Simulation summary

HSE06 run on monoclinic HfO2 (P21/c), molybdenum interstitial defect, spin state with total moment 2 μB for defect charge +4 and 1 μB for defect charge +3 (remark: the spin is unsure; an unsure charge correction; such values missed their lab check) finished: reorganization energy in charge state +4, from the optimized geometry of charge state +3 = 0.84 eV, Huang–Rhys S of the final charge state +4 after a vertical transition at the geometry of charge state +3 = 19, effective phonon energy ħΩ in charge state +4, along the +4/+3 configuration coordinate = 36 meV, reorganization energy in charge state +3, from the optimized geometry of charge state +4 = 0.85 eV, Huang–Rhys S of the final charge state +3 after a vertical transition at the geometry of charge state +4 = 19, effective phonon energy ħΩ in charge state +3, along the +4/+3 configuration coordinate = 36 meV
HSE06 run on quartz (SiO2) (P3221), platinum on the silicon site, spin state with total moment 1 μB for defect charge -3 and 0 μB for defect charge -4 (remark: one charge is never the lowest (negative U); an unsure charge correction; such values missed their lab check) finished: reorganization energy in charge state -3, from the optimized geometry of charge state -4 = 1.41 eV, reorganization energy in charge state -4, from the optimized geometry of charge state -3 = 1.33 eV
HSE06 run on 4H-SiC (P63mc), Mn on Si's site, on the hexagonal site of Si, net spin 4 μB at charge -1 and 5 μB at charge -2 (remark: such values missed their lab check) finished: reorganization energy in charge state -1, from the optimized geometry of charge state -2 = 0.34 eV, Huang–Rhys S of the final charge state -1 after a vertical transition at the geometry of charge state -2 = 4.8, effective phonon energy ħΩ in charge state -1, along the -1/-2 configuration coordinate = 62 meV, reorganization energy in charge state -2, from the optimized geometry of charge state -1 = 0.37 eV, Huang–Rhys S of the final charge state -2 after a vertical transition at the geometry of charge state -1 = 5.0, effective phonon energy ħΩ in charge state -2, along the -1/-2 configuration coordinate = 66 meV
DD-r²SCAN run on diamond cubic Si (Fd-3m), S on Si's site next to interstitial Ni, net spin 1 μB at charge +1 and 0 μB at charge 0, in a metastable form at charge +1 (remark: it has rearranged away from the named sites; such values missed their lab check) finished: reorganization energy in charge state +1, from the optimized geometry of charge state 0 = 0.19 eV, Huang–Rhys S of the final charge state +1 after a vertical transition at the geometry of charge state 0 = 14, effective phonon energy ħΩ in charge state +1, along the +1/0 configuration coordinate = 13 meV, reorganization energy in charge state 0, from the optimized geometry of charge state +1 = 0.21 eV, Huang–Rhys S of the final charge state 0 after a vertical transition at the geometry of charge state +1 = 12, effective phonon energy ħΩ in charge state 0, along the +1/0 configuration coordinate = 17 meV
DD-r²SCAN run on InGaZnO4 (P2/m), N on O's site next to a vacancy of O, with its cations ordered, on the O site with 2 Ga + 2 Zn neighbours at a mean 1.99 Å and the O site with 2 Ga + 2 Zn neighbours at a mean 1.99 Å, net spin 1 μB at charge +2 and 0 μB at charge +1, in a metastable form at charge +2 (remark: the pair isn't bound at some charges; such values missed their lab check) finished: reorganization energy in charge state +2, from the optimized geometry of charge state +1 = 0.98 eV, Huang–Rhys S of the final charge state +2 after a vertical transition at the geometry of charge state +1 = 30, effective phonon energy ħΩ in charge state +2, along the +2/+1 configuration coordinate = 27 meV, reorganization energy in charge state +1, from the optimized geometry of charge state +2 = 1.15 eV, Huang–Rhys S of the final charge state +1 after a vertical transition at the geometry of charge state +2 = 31, effective phonon energy ħΩ in charge state +1, along the +2/+1 configuration coordinate = 33 meV
HISS run on zincblende Si0.5Ge0.5, complex of gallium on the silicon site and the silicon vacancy, chemically ordered alloy, total spin moment of 0 μ_B in the +1 charge state and 1 μ_B in the 0 charge state (remark: the same atoms are lower as another defect; such values missed their lab check) finished: reorganization energy in charge state +1, from the optimized geometry of charge state 0 = 0.11 eV, Huang–Rhys S of the final charge state +1 after a vertical transition at the geometry of charge state 0 = 8.8, effective phonon energy ħΩ in charge state +1, along the +1/0 configuration coordinate = 12 meV, reorganization energy in charge state 0, from the optimized geometry of charge state +1 = 0.13 eV, Huang–Rhys S of the final charge state 0 after a vertical transition at the geometry of charge state +1 = 9.9, effective phonon energy ħΩ in charge state 0, along the +1/0 configuration coordinate = 13 meV
r²SCAN run on wurtzite GaN, lead on the gallium site, spin state with total moment 0 μB for defect charge +1 and 1 μB for defect charge 0 (remark: from an extrapolated curve; such values missed their lab check) finished: reorganization energy in charge state 0, from the optimized geometry of charge state +1 = 0.54 eV, Huang–Rhys S of the final charge state 0 after a vertical transition at the geometry of charge state +1 = 8.9
r²SCAN run on alpha-Al2O3, sulfur on the oxygen site, spin state with total moment 0 μB for defect charge +4 and 1 μB for defect charge +3 (remark: it has rearranged away from the named sites; one charge is never the lowest (negative U); an unsure charge correction; such values missed their lab check) finished: reorganization energy in charge state +4, from the optimized geometry of charge state +3 = 2.61 eV, Huang–Rhys S of the final charge state +4 after a vertical transition at the geometry of charge state +3 = 45, effective phonon energy ħΩ in charge state +4, along the +4/+3 configuration coordinate = 54 meV, reorganization energy in charge state +3, from the optimized geometry of charge state +4 = 2.27 eV, Huang–Rhys S of the final charge state +3 after a vertical transition at the geometry of charge state +4 = 53, effective phonon energy ħΩ in charge state +3, along the +4/+3 configuration coordinate = 38 meV
HISS run on beta-Si3N4, palladium on the silicon site, spin state with total moment 1 μB for defect charge +1 and 2 μB for defect charge 0 (remark: the spin is unsure; such values missed their lab check) finished: reorganization energy in charge state +1, from the optimized geometry of charge state 0 = 0.57 eV, Huang–Rhys S of the final charge state +1 after a vertical transition at the geometry of charge state 0 = 11, effective phonon energy ħΩ in charge state +1, along the +1/0 configuration coordinate = 39 meV, reorganization energy in charge state 0, from the optimized geometry of charge state +1 = 0.62 eV, Huang–Rhys S of the final charge state 0 after a vertical transition at the geometry of charge state +1 = 11, effective phonon energy ħΩ in charge state 0, along the +1/0 configuration coordinate = 42 meV
DD-r²SCAN run on zinc-blende InP (F-43m), vacancy of P, net spin 1 μB at charge 0 and 0 μB at charge -1 (remark: one charge is never the lowest (negative U); such values missed their lab check) finished: reorganization energy in charge state 0, from the optimized geometry of charge state -1 = 0.36 eV, Huang–Rhys S of the final charge state 0 after a vertical transition at the geometry of charge state -1 = 39, effective phonon energy ħΩ in charge state 0, along the 0/-1 configuration coordinate = 9 meV, reorganization energy in charge state -1, from the optimized geometry of charge state 0 = 0.44 eV, Huang–Rhys S of the final charge state -1 after a vertical transition at the geometry of charge state 0 = 36, effective phonon energy ħΩ in charge state -1, along the 0/-1 configuration coordinate = 12 meV
HSE06 run on wurtzite ZnO, nitrogen interstitial defect, spin state with total moment 2 μB for defect charge +1 and 1 μB for defect charge 0 (remark: from an extrapolated curve; such values missed their lab check) finished: reorganization energy in charge state 0, from the optimized geometry of charge state +1 = 1.22 eV, Huang–Rhys S of the final charge state 0 after a vertical transition at the geometry of charge state +1 = 30
DD-r²SCAN run on wurtzite AlN (P63mc), interstitial H, net spin 0 μB at charge +1 and 1 μB at charge 0, in a metastable form at charge +1 (remark: one charge is never the lowest (negative U); from an extrapolated curve; such values missed their lab check) finished: reorganization energy in charge state 0, from the optimized geometry of charge state +1 = 2.59 eV
DD-r²SCAN run on hexagonal La2O3 (P-3m1), manganese on the lanthanum site, total magnetic moment 3 μB for q = +1 and 4 μB for q = 0, metastable configuration at q = +1 (remark: one charge is never the lowest (negative U); may be a broken-symmetry spin state; such values missed their lab check) finished: reorganization energy in charge state +1, from the optimized geometry of charge state 0 = 1.03 eV, Huang–Rhys S of the final charge state +1 after a vertical transition at the geometry of charge state 0 = 38, effective phonon energy ħΩ in charge state +1, along the +1/0 configuration coordinate = 22 meV, reorganization energy in charge state 0, from the optimized geometry of charge state +1 = 1.17 eV, Huang–Rhys S of the final charge state 0 after a vertical transition at the geometry of charge state +1 = 40, effective phonon energy ħΩ in charge state 0, along the +1/0 configuration coordinate = 24 meV
HISS run on cubic diamond (C), gallium substitutional, spin state with total moment 1 μB for defect charge 0 and 0 μB for defect charge -1 (remark: such values missed their lab check) finished: reorganization energy in charge state 0, from the optimized geometry of charge state -1 = 0.27 eV, Huang–Rhys S of the final charge state 0 after a vertical transition at the geometry of charge state -1 = 3.3, effective phonon energy ħΩ in charge state 0, along the 0/-1 configuration coordinate = 81 meV, reorganization energy in charge state -1, from the optimized geometry of charge state 0 = 0.31 eV, Huang–Rhys S of the final charge state -1 after a vertical transition at the geometry of charge state 0 = 3.3, effective phonon energy ħΩ in charge state -1, along the 0/-1 configuration coordinate = 93 meV
HISS run on monoclinic ZrO2 (P21/c), zirconium vacancy, spin state with total moment 0 μB for defect charge 0 and 1 μB for defect charge -1 (remark: a lower electronic state was found; such values missed their lab check) finished: reorganization energy in charge state 0, from the optimized geometry of charge state -1 = 2.85 eV